Simulation summary

Sr$_4$Nd$_4$N$_2$H$_7$F$_7$ [F$\bar{4}$3m, No. 216] / DFT-r2SCAN / formation enthalpy -2.27 eV/atom
Mn ferrite [Cmcm, No. 63], (130) face / r2SCAN+U / valence band maximum below the vacuum level 4.80 eV